SOGGA gives a neutral Sn vacancy in Sr2SnGe2 (P4/mbm) (30-atom cell) a DOS near E_F (about ±0.4 eV) of 0.526 states/eV per atom.